Simulation summary

monoclinic PtSnGe [P2₁/c, #14] | r2SCAN | density 10.27 g/cm3 | E_hull (compound itself excluded from the hull) 16 meV/atom | cohesive energy 4.66 eV per atom | DOS at the Fermi level 0.38 per eV per atom
monoclinic Co₄Sc₃Cr₂V₃O₁₆ [P2₁, #4] | r2SCAN | formation energy -2.51 eV per atom
tetragonal BaMg₂Ga₂N₄ (110) [P4/m, #83] | r2SCAN | ionisation energy 2.28 eV
hexagonal Mn₉Fe₁₁Ge₁₂ [P6̄2m, #189] | r2SCAN | calculated band gap 0.00 eV
rhombohedral ThZnAsN [R3̄m, #166] | r2SCAN | B0 105 GPa
Mg5Nb4O15 [P-3] | r2SCAN | shear elastic modulus 102 GPa | Young modulus 258 GPa
KHTe2O6F2 [P1] | r2SCAN+rVV10 | shear elastic modulus 12 GPa | Young modulus 32 GPa
trigonal InSi₁₈As₆ [P3̄1m, #162] | r2SCAN | formation energy 0.00 eV per atom
rhombohedral VW₆O₁₂ [R3̄, #148] | HSE06 | calculated band gap 1.02 eV
cubic La₂Ir₂O₇ (111) [Fd3̄m, #227] | r2SCAN | E_surf 1.13 J/m^2
In3Nb2O4 [P-3m1] | r2SCAN+rVV10 | ⟨γ⟩_Wulff 0.88 J/m^2 | area fraction of the dominant facet family in the Wulff shape 48 % | flatness of the crystal's equilibrium form 2.24 | elongation of the equilibrium morphology 1 | sphericity Ψ of the equilibrium particle shape 0.83 | E_f of a 5 nm nanoparticle -1.726 eV per atom
MgHg2ZnSe4 [I-42m] | r2SCAN+rVV10 | formation energy -0.67 eV per atom
orthorhombic PdSnS [Pca2₁, #29] | r2SCAN+rVV10 | V/N 19.3 Å³ per atom
tetragonal SrCa₃N₂F₂ [P4̄m2, #115] | HSE06 | magnetic moment 0.00 μB per atom
hexagonal NaCaPt₆Cu₂B₂ [P6/mmm, #191] | r2SCAN | V/N 15.5 Å³ per atom
monoclinic La₄ScN₅ [C2/m, #12] | r2SCAN | V/N 17.3 Å³ per atom
GdY2Sc2ZrO12 [Cm] | r2SCAN | density 5.33 g/cm3 | E_hull (compound itself excluded from the hull) 96 meV/atom | cohesive energy 6.53 eV per atom
orthorhombic SrCa₂O₃ [Fddd, #70] | HSE06 | calculated Eg (direct) 5.08 eV | calculated Eg (with SOC) 5.06 eV
trigonal SrBi₂O₆ [P3̄1m, #162] | the study of doping limits (r2SCAN, against HSE06's band edges) | p-type pinning level E_pin − E_VBM 1.95 eV | upper limit of the Fermi level under n-type doping, measured down from the CBM -1.12 eV
tetragonal Li₂CdTiTe₄ [I4̄2m, #121] | HSE06 | calculated Eg (direct) 1.99 eV
trigonal La₇Ni₄Sb₃Te₆ [P31m, #157] | HSE06 | calculated band gap 0.77 eV
orthorhombic CoMnSiO₄ [Pnma, #62] | r2SCAN+U | V/N 11.2 Å³ per atom
Zn3Be8GaTe12 [P1], no spin | r2SCANh | density 5.26 g/cm3
tetragonal Fe₃CoAl₄ [P4/mmm, #123] | r2SCAN | shear elastic modulus 99 GPa | Young modulus 242 GPa
monoclinic Sr₄GeTe₂ (021) [Cc, #9] | r2SCAN+rVV10 | E_surf 0.64 J/m^2
AuNb29N50 [Amm2], (010) surface | r2SCAN | E_surf 0.78 J/m^2
Li2TlMgSbSe4 [Cm] | r2SCAN+rVV10 | magnetic moment 0.00 μB per atom
TaS [P4/nmm], (111) surface | r2SCAN+rVV10 | E_surf 0.47 J/m^2
orthorhombic Ba₃Si₄Te [Pnma, #62], neutral V_Te | r2SCAN | net magnetic moment of the vacancy supercell relative to the pristine supercell 0.00 Bohr magnetons
rhombohedral SrCa₃Hf₄O₁₂ [R3, #146] | r2SCAN | magnetic moment 0.00 μB per atom
orthorhombic Ag₈Ru₈O₂₇ [C222, #21] | r2SCAN | shear elastic modulus 75 GPa | Young modulus 192 GPa
monoclinic Mg₁₅NiSi₁₆As₃₂ [P2, #3] | r2SCAN | B0 66 GPa